| formula | space group | system | method | total net spin on boron atoms [electrons] | total net spin on hydrogen atoms [electrons] | total net spin on nitrogen atoms [electrons] |
|---|---|---|---|---|---|---|
| BN | #216 | defect pair of a N vacancy and H in an interstitial position, q = +1, S = 1/2, approximately C_3v symmetry | HSE06 hybrid DFT | 0.71 | 0.17 | 0.13 |